DFT results

[r2SCAN meta-GGA] near-interface Ti_Zn plus H in an a-HfO2/a-InGaZn4O7 stack, 2.0 Å into the a-InGaZn4O7 from interface 1 (remark: one site in one model; this method missed its lab check): O–H bond length in charge state +3 = 1.000 Å, harmonic-approximation O-H stretch wavenumber ν̃ at q = +3 = 3004 1/cm, O-H stretching-mode wavenumber including anharmonicity, charge state +3 = 2581 1/cm, harmonic ν̃(O–D) for defect charge +3 = 2187 1/cm, anharmonic O-D stretch wavenumber at charge state +3 = 1970 1/cm
[r2SCAN meta-GGA] O vacancy with added H and F near the interface of amorphous HfO2 on amorphous InGa3Zn2O8, 0.7 Å into the a-InGa3Zn2O8 from interface 1 (remark: one site in one model; this method missed its lab check): O–H bond length in charge state +2 = 0.987 Å, harmonic-approximation O-H stretch wavenumber ν̃ at q = +2 = 3282 1/cm, O-H stretching-mode wavenumber including anharmonicity, charge state +2 = 2949 1/cm, harmonic ν̃(O–D) for defect charge +2 = 2389 1/cm, anharmonic O-D stretch wavenumber at charge state +2 = 2216 1/cm
[r2SCAN meta-GGA] an O vacancy with added H near the interface of amorphous Al2O3 on bixbyite In2O3(001), 1.9 Å into the amorphous Al2O3 from interface 1 (remark: one site in one model; the passivant doesn't stay bonded at the defect; its depth differs with its charge; this method missed its lab check): O–H bond length in charge state +3 = 0.972 Å, harmonic-approximation O-H stretch wavenumber ν̃ at q = +3 = 3610 1/cm, O-H stretching-mode wavenumber including anharmonicity, charge state +3 = 3401 1/cm, harmonic ν̃(O–D) for defect charge +3 = 2628 1/cm, anharmonic O-D stretch wavenumber at charge state +3 = 2517 1/cm
[r2SCAN meta-GGA] near-interfacial V_O defect with one H atom added, a-HfO2 on a-In2O3, 1.0 Å into the a-HfO2 from interface 1 (remark: one site in one model; the passivant doesn't stay bonded at the defect; its depth differs with its charge; this method missed its lab check): O–H bond length in charge state +3 = 0.983 Å, harmonic-approximation O-H stretch wavenumber ν̃ at q = +3 = 3354 1/cm, O-H stretching-mode wavenumber including anharmonicity, charge state +3 = 3056 1/cm, harmonic ν̃(O–D) for defect charge +3 = 2442 1/cm, anharmonic O-D stretch wavenumber at charge state +3 = 2285 1/cm
[r2SCAN meta-GGA] an O vacancy with added H and F near the interface of amorphous SiO2 on amorphous InGaZnO4 (model 2), 2.3 Å into the amorphous InGaZnO4 from interface 1 (remark: one site in one model; this method missed its lab check): O–H bond length in charge state +2 = 0.987 Å, harmonic-approximation O-H stretch wavenumber ν̃ at q = +2 = 3304 1/cm, O-H stretching-mode wavenumber including anharmonicity, charge state +2 = 3000 1/cm, harmonic ν̃(O–D) for defect charge +2 = 2405 1/cm, anharmonic O-D stretch wavenumber at charge state +2 = 2246 1/cm
[r2SCAN meta-GGA] O vacancy with added 2 H near the interface of orthorhombic Hf0.5Zr0.5O2(100) on amorphous SiO2, located 0.7 Å inside the orthorhombic Hf0.5Zr0.5O2 layer from interface 1 (remark: one site in one model; this method missed its lab check): O–H bond length in charge state +2 = 0.964 Å, harmonic-approximation O-H stretch wavenumber ν̃ at q = +2 = 3778 1/cm, O-H stretching-mode wavenumber including anharmonicity, charge state +2 = 3604 1/cm, harmonic ν̃(O–D) for defect charge +2 = 2751 1/cm, anharmonic O-D stretch wavenumber at charge state +2 = 2658 1/cm
[r2SCAN meta-GGA] Si dangling bond (backed by three Si) with added OH near the interface of HfO2 on Si(001), at a depth of 0.7 Å in Si, measured from interface 2 between its lower (001) face and HfO2 (remark: one site in one model; the passivant also bonds to other atoms; this method missed its lab check): O–H bond length in charge state 0 = 1.025 Å, harmonic-approximation O-H stretch wavenumber ν̃ at q = 0 = 2562 1/cm, harmonic ν̃(O–D) for defect charge 0 = 1865 1/cm
[r2SCAN meta-GGA] near-interfacial V_O defect with one H atom added, a-Al2O3 on a-InGa3Zn2O8, 5.2 Å into the a-Al2O3 from interface 1 (remark: one site in one model; the passivant doesn't stay bonded at the defect; this method missed its lab check): O–H bond length in charge state +3 = 1.011 Å, harmonic-approximation O-H stretch wavenumber ν̃ at q = +3 = 2847 1/cm, O-H stretching-mode wavenumber including anharmonicity, charge state +3 = 2411 1/cm, harmonic ν̃(O–D) for defect charge +3 = 2073 1/cm, anharmonic O-D stretch wavenumber at charge state +3 = 1848 1/cm
[r2SCAN meta-GGA] near-interface N_O plus H in an a-Al2O3/a-InGaZnO4 stack, 2.7 Å into the a-InGaZnO4 from interface 2 (remark: one site in one model; its depth differs with its charge; this method missed its lab check): O–H bond length in charge state +3 = 1.022 Å, harmonic-approximation O-H stretch wavenumber ν̃ at q = +3 = 2616 1/cm, harmonic ν̃(O–D) for defect charge +3 = 1904 1/cm, anharmonic O-D stretch wavenumber at charge state +3 = 1571 1/cm
[r2SCAN meta-GGA] SiO2 on Si(001), Si dangling bond (backed by three Si, a model of the Pb1 centre) with added OH near the interface, distance from interface 2 into the Si: 0.7 Å (remark: one site in one model; this method missed its lab check): O–H bond length in charge state 0 = 0.966 Å, harmonic-approximation O-H stretch wavenumber ν̃ at q = 0 = 3711 1/cm, O-H stretching-mode wavenumber including anharmonicity, charge state 0 = 3508 1/cm, harmonic ν̃(O–D) for defect charge 0 = 2702 1/cm, anharmonic O-D stretch wavenumber at charge state 0 = 2594 1/cm
[r2SCAN meta-GGA] defect complex V_O + 2 H near the heterointerface of an amorphous HfO2 film on amorphous InGaZnO4, 0.8 Å into the a-InGaZnO4 from interface 1 (remark: one site in one model; the passivant doesn't stay bonded at the defect; this method missed its lab check): O–H bond length in charge state +4 = 0.983 Å, harmonic-approximation O-H stretch wavenumber ν̃ at q = +4 = 3376 1/cm, O-H stretching-mode wavenumber including anharmonicity, charge state +4 = 3084 1/cm, harmonic ν̃(O–D) for defect charge +4 = 2458 1/cm, anharmonic O-D stretch wavenumber at charge state +4 = 2305 1/cm